Calculated properties

Within r2SCAN+U, CrMgF$_{5}$ (#19) is found to have an electric field gradient (EFG) V$_{zz}$ at magnesium nuclei of -0.47 ×10²¹ V/m², a magnesium electric field gradient (EFG) asymmetry parameter of 0.20, a Mg quadrupolar coupling constant C$_{Q}$ (absolute value) of 2.26 MHz, a highest NQR transition frequency for Mg of 0.673 MHz, an electric field gradient (EFG) V$_{zz}$ at chromium nuclei of -1.70 ×10²¹ V/m² and a chromium electric field gradient (EFG) asymmetry parameter of 0.25. Within r2SCAN+rVV10, InCdSrBr$_{5}$ (#15) is found to have an electric field gradient (EFG) V$_{zz}$ at strontium nuclei of -4.08 ×10²¹ V/m², a strontium electric field gradient (EFG) asymmetry parameter of 0.15, a Sr quadrupolar coupling constant C$_{Q}$ (absolute value) of 30.1 MHz, a highest NQR transition frequency for Sr of 5.01 MHz, an electric field gradient (EFG) V$_{zz}$ at cadmium nuclei of -3.75 ×10²¹ V/m² and a cadmium electric field gradient (EFG) asymmetry parameter of 0.30. Within r2SCAN meta-GGA, AlCrV$_{3}$ (#12) is found to have an electric field gradient (EFG) V$_{zz}$ at chromium nuclei of -1.88 ×10²¹ V/m², a chromium electric field gradient (EFG) asymmetry parameter of 0.65, a Cr quadrupolar coupling constant C$_{Q}$ (absolute value) of 6.80 MHz, a highest NQR transition frequency for Cr of 3.63 MHz, an electric field gradient (EFG) V$_{zz}$ at aluminum nuclei of 1.49 ×10²¹ V/m² and an aluminum electric field gradient (EFG) asymmetry parameter of 0.38. Within r2SCAN meta-GGA, Pt$_{5}$Pd$_{2}$Mn (#139) is found to have an electric field gradient (EFG) V$_{zz}$ at manganese nuclei of -0.52 ×10²¹ V/m², a manganese electric field gradient (EFG) asymmetry parameter of 0.00, a Mn quadrupolar coupling constant C$_{Q}$ (absolute value) of 4.16 MHz, a highest NQR transition frequency for Mn of 1.25 MHz, an electric field gradient (EFG) V$_{zz}$ at palladium nuclei of 0.13 ×10²¹ V/m² and a palladium electric field gradient (EFG) asymmetry parameter of 0.00.